Calculated properties

formula; system; method; remark; zinc-67 quadrupolar coupling C_Q [MHz]; η (EFG)
InGaZnO₄ in a low-density amorphous state at 4.75 g/cm³; Zn atom (bonded to 4 O at 1.92 to 2.01 Å), defect-free, quenched sample 8; DFT-r2SCAN; "such values missed their lab check; a learned potential made the glass"; 32.9; 0.63